DFT results

When adatom–rest-atom Si(111)(2×2) dosed from the pristine state to 3.9 adsorbed HBr per nm² (1.53 nm² surface cell) is calculated with r2SCAN+rVV10 (remark: a rebuilt layer, which a real surface needn't reach), the no. of broken back bonds (whole cell) is 9. We ran rev-vdW-DF2 on CO₂ adsorbed on the Ir(211) surface precovered with 9.1 × 10^14 CO/cm² (surface cell area 1.09 nm²) and found that its d(O–C) in the adsorbate is 1.17 angstrom. When S on O's site next to Zr on Si's site in α-quartz SiO2 in P3221 (net spin 1 μB at charge +1 and 0 μB at charge 0) is calculated with DD-r2SCAN (remark: it has rearranged away from the named sites; one vibration describes it poorly; such barriers missed their lab check, and real ones can be far lower), the classical barrier to hole trapping by the defect in charge state 0, from configuration-coordinate curves is 1.96 eV and the Marcus-theory energy barrier to hole capture, initial charge 0 is 0.84 eV. We ran ωB97M-V/SMD//B3LYP-D4 on the wet-etch step in which water, helped by H₃PO₄, breaks the Si-Si bond of SiF₂-Si on an edge of a ten-atom silicon cluster terminated by H (cluster model of the (100) Si face) (3 additional explicit H₂O, etchant at 1 mol L⁻¹, associative reaction path) (remark: this method missed its lab check) and found that its ΔG‡(25 °C, largest rise from reactants or any earlier minimum) is 78.7 kJ/mol, its per-bond log10 TST rate (rate in s⁻¹) for 1 M etchant at T = 25 °C is -1.0 and its log_10 of the per-bond second-order Eyring rate constant (M⁻¹ s⁻¹) at 25 °C in the dilute limit is -1.0. We ran r2SCAN+rVV10 on diamond(100)-(2×1), with one H on each dimer atom, after replacing 15.8 H per nm² by Br (1.01 nm² surface cell) (remark: a rebuilt layer, which a real surface needn't reach; from a provisional projection) and found that its mean ICOHP before the modification step for the back bonds to carbon that remain intact, at a lifted surface carbon atom bonded to 1 of the added bromine atoms is -10.65 eV and its post-modification mean ICOHP of intact back-bonds to C, for lifted surface C bonded to 1 added Br is -15.61 eV. When the ligand transfer F* + TiCl4 → Cl* + TiFCl3, which hands Cl to a top Al atom (originally bonded to 3 O and 3 F; already with 2 Cl in place of as many F) on (0001) surface of fluorinated α-Al₂O₃, 15.3 F atoms/nm² (1.37 nm² surface cell) is calculated with RPBE//r2SCAN+rVV10 (remark: not checked against measurements; a surface atom is also pulled from its site; the product has a lower form), the ΔEr from isolated reactants to desorbed products is 0.22 eV and the product desorption energy is 0.17 eV. We ran DD-RSH-CAM on the point defect Ag_Zn in cubic Mg1 Se4 Zn3 in P-43m (atomically ordered alloy) (remark: less sure for a partly filled d or f shell; this method missed its lab check) and found that its (+1/0) thermodynamic transition level above the valence band edge is 0.45 eV, its donor ionization energy (+1/0) is 2.93 eV, its acceptor ionization energy (0/-1) is 0.78 eV and its (0/-1) thermodynamic transition level below the conduction band edge is 2.59 eV. When the etch step (*Ge)2GeF2 + H2O(g) → (*Ge)GeF2(OH) + *GeH (H2O breaking the Ge-Ge back bond; once the site has reacted with 1 HF) on hydrogen-terminated germanium (111) with one Ge-H bond per top-layer atom (1.25 nm² surface cell) is calculated with rev-vdW-DF2//r2SCAN+rVV10 (remark: r2SCAN+rVV10 missed its lab check on barriers), the forward barrier from the adsorbed state is 1.42 eV, the transition-state energy relative to the separated reactants is 1.12 eV and the Ea,rev is 0.86 eV.